Calculations on an oxygen substitutional on nitrogen adjacent to the oxygen interstitial (O_N–O_i) in beta-Si3N4 (charge 0, spin 1/2, on the N site with 3 Si at a mean 1.73 Å, about Cs symmetry, nucleus: N with 3 Si at 1.71 to 1.74 Å, 2.58 Å from the atom with the most spin) with r2SCAN on HSE06 geometries (remark: in a test radical the isotropic part was over 25% off the all-electron value) yield an isotropic ¹⁴N hyperfine coupling a of 1.75 MHz and an axial ¹⁴N hyperfine coupling b (A∥ = a + 2b) of 2.87 MHz.